DFT results

We ran DFT-PBEsol on AuKC2N2 in R-3m and found that its static ε_r is 3.8.
When LuSc2InN4 in P2/m is calculated with DFT-PBEsol (remark: doubtful), the static ε_r is 52.7.
When Sc2MgS4 in Fd-3m (-1.5% uniaxial strain along [001]) is calculated with DFT-PBEsol, the static ε_r is 15.7.
We ran DFT-PBEsol on ordered Mg0.75Zn0.25O in Pmmm and found that its static ε_r is 12.7.
When TiLi2F6 in P42/mnm (at 3 GPa) is calculated with DFT-PBEsol, the static ε_r is 7.9.
When AuCdF5 in P-1 is calculated with DFT-PBEsol, the static ε_r is 6.2.
When CaC2 in I4/mmm (-2.4% biaxial strain in the (110) plane) is calculated with DFT-PBEsol, the static ε_r is 10.2.
When MgCdSeTe in R3m is calculated with DFT-PBEsol (remark: doubtful), the static ε_r is 9.4.
We ran DFT-PBEsol on NbLi3O8 in I-42m and found that its static ε_r is 11.7.
When ordered Sn0.25Si0.75O2 in Cmmm is calculated with DFT-PBEsol, the static ε_r is 13.8.
When NaKPo in P4/nmm is calculated with DFT-PBEsol (remark: doubtful), the static ε_r is 9.5.
When V2CaSrO7 in C2 is calculated with DFT-PBEsol, the static ε_r is 9.3.
We ran DFT-PBEsol on CdS in P63mc (remark: doubtful) and found that its static ε_r is 9.8. In experiments on CdS (wurtzite, P63mc), the static permittivity is 8.7 (298 K, clamped).
When GeHf5N8 in F-43m is calculated with DFT-PBEsol (remark: doubtful), the static ε_r is 61.7.
When TiBaSe3 in P3m1 (+3% shear strain between [0001] and [11-20]) is calculated with DFT-PBEsol (remark: doubtful), the static ε_r is 25.2.
When In2CS in I-42d is calculated with DFT-PBEsol (remark: doubtful), the static ε_r is 15.0.
When HfBa2O4 in I4/mmm (-1% biaxial strain in the (110) plane) is calculated with DFT-PBEsol, the static ε_r is 31.8.
When LaRbS2 in R-3m is calculated with DFT-PBEsol, the static ε_r is 12.6.
When Zn2CdMgO4 in Pm (+2% biaxial strain in the (010) plane, other dimensions held) is calculated with DFT-PBEsol (remark: doubtful: the k-mesh, or the interpolation on it, may be too coarse), the static ε_r is 10.8.
We ran DFT-PBEsol on Sc2MgGeO6 in R3 and found that its static ε_r is 15.3.
When 36H-SiC in P3m1 is calculated with DFT-PBEsol, the static ε_r is 10.6. In the lab, SiC (phase not stated) shows a static permittivity of 9.7 (substrate material).
When Rb2SCl4Br2 in I4/mmm is calculated with DFT-PBEsol, the static ε_r is 9.1.
When GeS2-II is calculated with DFT-PBEsol, the static ε_r is 9.2.
When monoclinic WMgO4 (-0.75% uniaxial strain along [100]) is calculated with DFT-PBEsol, the static ε_r is 13.6. When unstrained WMgO4 (P2/c) is measured, the static permittivity is 18 (298 K, component eps11, 5-500 kHz).